According to r2SCAN, of the electrons alone, at long wavelengths, ScAlCO in P63mc has an optical refractive index of 2.650 and an optical birefringence of 0.400.
According to r2SCAN meta-GGA, the (110) surface of Ti15TcS32 in Cm has a specific surface energy of 0.45 J/m².
At the r2SCAN meta-GGA level, dizirconium silicide in P6̄2m shows a B0 of 130 GPa.
At the r2SCAN+rVV10 level, Fe₂Ga₂Se₅ in C2/m shows a mean atomic volume of 22.0 A^3/atom.
At the r2SCAN+rVV10 level, Bi₃SbSe₃ in P2₁/m shows a magnetization M of 0.00 μB per atom.
According to r2SCAN meta-GGA, Ni₂Se₂Tl in I4/mmm has a particle elongation (Gibbs–Wulff construction) of 1, a Wulff shape flatness of 1.66, a ⟨γ⟩_Wulff of 0.32 J/m² and a formation energy at a particle size of 5 nm of -0.257 eV per atom.
At the r2SCAN+rVV10 level, S₂Sc₂Te in Immm shows a minimum eigenvalue of the hole effective-mass tensor of 0.15 m₀, a mh* along the heaviest direction of 0.84 m₀, an abs(Ev↑ − Ev↓) of 0.00 eV and a splitting between the top two valence bands at the VBM of 0.50 eV.
According to r2SCAN meta-GGA, holmium pyrogermanate in Fd3̄m (remark: 4f moments left out) has a magnetization M of 0.00 μB per atom.
According to r2SCAN meta-GGA, the (001) facet of Hg₃MgS₄ in I4̄2m (remark: on (001), next to Hg and S) has a r2SCAN activation energy for H₂ dissociation from the gas phase of 1.278 eV, a transition-state energy ETS for dissociative adsorption of H₂ (r²SCAN) of 1.28 eV and a DFT-r2SCAN energy of side-by-side H₂ dissociation products of 0.11 eV.
According to r2SCAN meta-GGA, CdO₆Pb₂Ru in C2/m has a mean atomic volume of 13.5 A^3/atom.
According to r2SCAN+U, Co₂O₈RaV₂ in I4₁/acd has a magnetization M of 0.00 μB per atom.
At the r2SCAN meta-GGA level, Rb₂S₇Sb₄ in P2₁/c shows a shear modulus of 11 GPa and a Young's modulus (Y) of 26 GPa.